Simulation summary

formula	theory	energy change on exchange with a surface atom [eV]
single Ir atom adsorbed on Cu(100) at a biaxial strain of −3%	r²SCAN+rVV10	-1.221